Ba2Bi2O2S3 in C2/m, monoclinic, biaxial ε_∥ = -0.75%, (100) plane by v2-sregTM => theoretical minimum direct energy gap 1.905 eV
Al3In3NP5 in P3m1, trigonal by GFN1-xTB (tight binding) => isotropic shear modulus μ (Hill approximation) 28.12 GPa, modulus of elasticity (Hill average) 74.34 GPa, C11 115.2 GPa, C12 52.09 GPa, C13 43.07 GPa, C33 119.7 GPa
Pb3S2Se2Sn in Cmmm, orthorhombic, at p = 2 GPa by HISS+SOC => average volume per atom 26.2 Å3/atom
γ′-Ni3Al in Pm-3m, +2% uniaxial strain along [001], other dimensions held by HSE06 (remark: without LO-TO splitting) => highest phonon wavenumber at q = 0 (without LO–TO splitting) 323 cm-1
ordered InP0.8Sb0.2 in Imm2, orthorhombic, biaxial ε_∥ = -2.4%, (100) plane by HSE06 => theoretical bandgap energy 0.98 eV
Pb3ZnSe4 in I-42m by MS-B86bl => average volume per atom 35.6 Å3/atom
BiO4P4Sb3 in P1, triclinic by M06-SX => theoretical bandgap energy 1.63 eV
Ga2S2Te in Cc, monoclinic by PET-OMat-S (machine-learned potential) => formation energy per atom -0.53 eV atom⁻¹
Cd2BeZnS2Se2 in Pm by PBEsol => compression modulus 65 GPa
NbO2 in Cm by PBEsol+DMFT => max. long-lived d moment (PM state) 0.199 μB, largest instantaneous d-electron local moment 1.476 μB, quasiparticle mass renormalisation 1.177
BaO3Pd in R-3, rhombohedral by r2SCAN => density 6.278 g/cc, mean nearest-neighbour distance 2.118 Å, a 5.583 Å, cell length c 17.15 Å, mean Ba-site bond distance (CN = 6) 2.693 Å
CN2O2Y2 in P-3m1, trigonal, biaxial ε_∥ = -1.5%, (0001) plane by HSE06+BSE => lowest direct exciton binding energy 0.707 eV, refractive index n at 589 nm with electron-hole interaction 2.055